DFT results

crystal  case  lab value  functional  computed band gap [eV]
LiF  uniaxial strain ε = +3% along [001]  unstrained LiF (NaCl structure, Fm-3m): band gap 13.6 eV  GW (G₀W₀@PBEsol)  13.33